Simulation summary

[r2SCAN+rVV10] HfZr3S4Se4 in P3, antimony dopant on a sulfur site (next to 1 Hf and 2 Zr), 1 out of 12: computed width of the largest electronic gap close to E_F = 0.249 eV, computed HOMO-LUMO gap = 0.139 eV
[HSE06] LiSnBr3 in R3c: computed bandgap = 3.47 eV
[HSE06] Ni4ZnO5, (001)-oriented slab, t_film ≈ 7 Å, surface ∥ parent {110}_cubic, outermost Ni → Co: maximum spin magnetic moment on a single atom = 2.595 μ_B
[CAM-B3LYP] Sr2LaInTe4 in P2/m: computed width of the largest electronic gap close to E_F = 3.015 eV, computed HOMO-LUMO gap = 3.015 eV
[PBEsol] Au2Ag4InSn3 in Amm2: formation enthalpy = -0.03 eV atom⁻¹
[r2SCAN] Mo8P5 in Pm: lattice parameter a = 6.537 Å, unit-cell parameter b = 3.202 Å, c-axis length = 9.415 Å
[r2SCAN+D3(BJ)-ATM+SOC] Sr3SbO6 in R-3, tantalum dopant on a strontium site (site 1 of 2), 1 out of 12: ΔE_sub = -8.21 eV
[optB86b-vdW] AgZn2Ga in R3m, (11-20) facet, d_slab = 8.7 Å (remark: doubtful: it includes the strain energy of another functional's geometry): γ_surf = 0.90 J m-2
[r2SCAN] Nb2Cu in I4/mcm: lattice parameter a = 6.304 Å, c-axis length = 4.836 Å, density ρ = 8.618 g/cm³, mean nearest-neighbour distance = 2.588 Å, separation of the closest pair of atoms = 2.418 Å
[r2SCAN] wolframite-type FeVO4 in P2/c, (001) surface, 9.5 Å film (remark: not the ground state; doubtful: it includes the strain energy of another functional's geometry): γ_surf = 1.04 J m-2
[vdW-DF3-opt1] LaNiCu2 in R3m, (11-20) facet, d_slab = 6.2 Å (remark: doubtful: it includes the strain energy of another functional's geometry): γ_surf = 1.47 J m-2
[r2SCAN+rVV10] La3Sn4Bi in I4/mcm, neutral Sn-on-Bi antisite, 32-atom cell, from the pure elements (remark: doubtful: it includes the strain energy of another functional's geometry): E_form = 0.36 eV